Simulation summary

According to DFT (LDA), In6Te2SeS3 (space group Cm) (remark: doubtful: it includes the strain energy of another functional's geometry) has a mixing enthalpy with respect to R3m In2SeS and R3m In2TeS of -1.207 meV/atom.